## InGaZnO4 (amorphous), O atom (neighbours Ga at 1.98 Å (which has 4 O), In at 2.10 Å (5 O), Zn at 2.14 Å (4 O), In at 2.18 Å (5 O); 2.45 Å from the defect) at interstitial H (charge -1; as H on metal; nearest metals Zn at 1.7 Å, Ga at 1.8 Å, Zn at 2.7 Å, Ga at 2.9 Å and Zn at 3.0 Å)
HSE06 on r²SCAN geometries results
remark: such values missed their lab check; a learned potential made the glass; usually not the lowest form at this charge
oxygen-17 quadrupolar coupling C_Q: 3.24 MHz
asymmetry ηQ of the quadrupole coupling tensor: 0.46

## amorphous oxide with a metal composition of In:Ga:Zn = 3:1:1, O atom (bonded to 4 In; 3.17 Å from the defect) at an O vacancy (charge +2; the missing O was bonded to 2 In, 1 Ga and 1 Zn; nearest metals Zn at 2.1 Å, In at 2.5 Å, In at 2.5 Å, Ga at 2.7 Å and In at 3.5 Å)
HSE06 on r²SCAN geometries results
remark: such values missed their lab check; a learned potential made the glass; includes a lasting rearrangement of the glass
oxygen-17 quadrupolar coupling C_Q: -2.30 MHz

## amorphous In-Ga-Zn oxide (In:Ga:Zn = 4:2:3), O atom (bonded to 1 In, 1 Ga and 1 Zn at 1.81 to 2.10 Å), defect-free, quenched sample 1
r2SCAN results
remark: such values missed their lab check; a learned potential made the glass
oxygen-17 quadrupolar coupling C_Q: 6.65 MHz
asymmetry ηQ of the quadrupole coupling tensor: 0.29

## amorphous oxide with a metal composition of In:Ga:Zn = 1:3:6, O atom (bonded to 1 In and 3 Zn; 3.41 Å from the defect) at an O vacancy (charge 0; the missing O was bonded to 2 In, 1 Ga and 1 Zn; nearest metals Zn at 1.8 Å, In at 1.8 Å, Ga at 2.3 Å, In at 2.6 Å and Zn at 3.3 Å)
r2SCAN results
remark: such values missed their lab check; a learned potential made the glass; it may ionize in a larger cell
oxygen-17 quadrupolar coupling C_Q: -2.39 MHz
asymmetry ηQ of the quadrupole coupling tensor: 0.27

## amorphous oxide with a metal composition of In:Ga:Zn = 5:1:3, O atom (bonded to 3 In and 1 Zn at 2.01 to 2.22 Å), quenched sample no. 3, free of defects
HSE06 on r²SCAN geometries results
remark: such values missed their lab check; a learned potential made the glass
oxygen-17 quadrupolar coupling C_Q: 1.77 MHz

## amorphous oxide with a metal composition of In:Ga:Zn = 3:1:2, O atom (bonded to 4 In; 2.76 Å from the defect) at an O vacancy holding one H (charge +1; as H on metal; the missing O was bonded to 2 In, 1 Ga and 1 Zn; nearest metals Zn at 2.0 Å, In at 2.1 Å, Ga at 2.3 Å, In at 2.5 Å and Zn at 3.2 Å)
LAK on r²SCAN geometries results
remark: such values missed their lab check; a learned potential made the glass
oxygen-17 quadrupolar coupling C_Q: 3.67 MHz

## amorphous In-Zn oxide (In:Zn = 1:2), O atom (bonded to 2 In and 2 Zn; 1.86 Å from the defect) at interstitial H (charge +1; as a hydroxyl; nearest metals Zn at 2.5 Å, In at 2.5 Å, In at 2.7 Å, In at 2.7 Å and In at 2.8 Å)
LAK on r²SCAN geometries results
remark: such values missed their lab check; a learned potential made the glass
oxygen-17 quadrupolar coupling C_Q: -2.96 MHz

## amorphous oxide with a metal composition of In:Ga:Zn = 4:1:1, O atom (bonded to 2 In, 1 Ga and 1 Zn; 2.55 Å from the defect) at an O vacancy holding two H (charge 0; as two H on metals; the missing O was bonded to 3 In and 1 Ga; nearest metals In at 2.2 Å, In at 2.2 Å, In at 2.2 Å, Ga at 2.3 Å and In at 3.1 Å)
r2SCAN results
remark: such values missed their lab check; a learned potential made the glass
oxygen-17 quadrupolar coupling C_Q: 4.35 MHz
asymmetry ηQ of the quadrupole coupling tensor: 0.35

## amorphous In-Ga-Zn oxide (In:Ga:Zn = 2:1:1), O atom (bonded to 1 In and 2 Zn; to 2 In and 2 Zn without the defect; 3.18 Å from the defect) at an O vacancy (charge 0; the missing O was bonded to 2 In and 2 Zn; nearest metals In at 1.3 Å, In at 1.8 Å, Zn at 2.3 Å, Zn at 2.7 Å and Ga at 3.5 Å)
HSE06 on r²SCAN geometries results
remark: such values missed their lab check; a learned potential made the glass; includes a lasting rearrangement of the glass; the sign means little, as η is near 1
oxygen-17 quadrupolar coupling C_Q: 3.03 MHz

## amorphous oxide with a metal composition of In:Ga:Zn = 1:1:4, O atom (bonded to 1 In and 3 Zn; 2.67 Å from the defect) (the higher in coupling of 2 such) at an O vacancy holding one H (charge -1; as H on metal; the missing O was bonded to 4 Zn; nearest metals Zn at 1.5 Å, Zn at 1.7 Å, In at 2.1 Å, Zn at 2.7 Å and Zn at 3.3 Å)
LAK on r²SCAN geometries results
remark: such values missed their lab check; a learned potential made the glass; it may ionize in a larger cell; metals trap two of the electrons, and in HSE06 such forms are almost never as stable as charge +1
oxygen-17 quadrupolar coupling C_Q: 2.64 MHz

## indium zinc oxide (amorphous, 1 In per 3 Zn), O atom (bonded to 1 In and 3 Zn; 3.83 Å from the defect) at interstitial H (charge +1; as a hydroxyl; nearest metals Zn at 2.5 Å, Zn at 2.5 Å, Zn at 2.6 Å, Zn at 2.6 Å and Zn at 2.6 Å)
r2SCAN results
remark: such values missed their lab check; a learned potential made the glass; includes a lasting rearrangement of the glass
oxygen-17 quadrupolar coupling C_Q: -2.15 MHz
asymmetry ηQ of the quadrupole coupling tensor: 0.81